Calculated properties

crystal, space group, system, functional, result
Hf3Si, No. 223, "Ge dopant on a Si site (Ge_Si), x_Ge = 25%", MS1, density of states within about 0.4 eV of the Fermi level 1.017 states/eV per atom
Ru2CoNi2Al3, No. 160, "neutral antisite Co on the Ru sublattice (Co_Ru) (8-fold site), 32-atom supercell", TASK, density of states within about 0.4 eV of the Fermi level 0.555 states/eV per atom; spin polarisation near the Fermi level -48.61 %; net spin moment of the cell 12.84 μB; largest spin moment on one atom 2.278 μB
RuCoPbO6, No. 149, "neutral native Pb interstitial (Pb_i), 27-atom supercell", optB86b-vdW, density of states within about 0.4 eV of the Fermi level 0.514 states/eV per atom; spin polarisation near the Fermi level 0.14 %; net spin moment of the cell 3.303 μB; largest spin moment on one atom 0.701 μB
1T-niobium disulfide, No. 164, "Br dopant on a S site (Br_S), 1 in every 18 substituted", HSE06+D3(BJ), density of states within about 0.4 eV of the Fermi level 0.283 states/eV per atom
hR24-WB3, R-3m, "V substituting for W, 25% V", r²SCAN, density of states within about 0.4 eV of the Fermi level 0.104 states/eV per atom
Sr3Pd4Bi2Sb2, P-3m1, "Sn substituting for Sb, 25% Sn", r²SCAN, density of states within about 0.4 eV of the Fermi level 0.408 states/eV per atom
Fe4RhNi3, No. 51, -, r²SCAN, density of states within about 0.4 eV of the Fermi level 0.758 states/eV per atom; spin polarisation near the Fermi level -55.84 %; largest spin moment on one atom 2.939 μB
Mg6PtGa2, No. 157, "Pb dopant on a Mg site (Pb_Mg) (13-fold site), 1 in every 36 substituted", HSE12, density of states within about 0.4 eV of the Fermi level 0.292 states/eV per atom